Computed values

Ni2WO5 (P-1) was studied in r2SCAN+U, where its mass density equals 7.12 g/cm3 and its energy relative to the most stable decomposition products equals 121 meV/atom. chalcopyrite GaAgSe2 was studied in r²SCAN, where its mass density equals 5.60 g/cm3, its energy relative to the most stable decomposition products equals -39 meV/atom and its cohesion energy equals 3.23 eV per atom. Experimentally, it has a density of 5.7 g/cm³ (chalcopyrite, 298 K) and a cohesive energy of 3.651 eV per atom (mass spectrometry). Within r²SCAN, MoSiC2 (#186) is found to have a mass density of 5.95 g/cm3, an energy relative to the most stable decomposition products of 369 meV/atom and a cohesion energy of 6.24 eV per atom. Within r²SCAN, GaAgS2 (#194) is found to have a mass density of 5.61 g/cm3, an energy relative to the most stable decomposition products of 195 meV/atom and a cohesion energy of 3.34 eV per atom. Experimentally, GaAgS2 (chalcopyrite, I-42d) has a density of 4.72 g/cm³ (X-ray). TiSb2 (#140) was studied in r²SCAN, where its mass density equals 7.44 g/cm3, its cohesion energy equals 3.68 eV per atom and its electronic DOS g(EF) equals 0.178 per eV per atom. Within r2SCAN+D4, BiGaCdSe (#160) is found to have a mass density of 6.50 g/cm3, an energy relative to the most stable decomposition products of 18 meV/atom and an electronic DOS g(EF) of 0.01 per eV per atom. Cu2Bi2Se5 (#164) was studied in r2SCAN+rVV10, where its mass density equals 6.99 g/cm3, its energy relative to the most stable decomposition products equals 49 meV/atom, its cohesion energy equals 3.26 eV per atom and its electronic DOS g(EF) equals 0.26 per eV per atom. Ba2AgTaO5 (Cmcm) was studied in r²SCAN, where its mass density equals 6.85 g/cm3, its energy relative to the most stable decomposition products equals 38 meV/atom and its cohesion energy equals 5.93 eV per atom.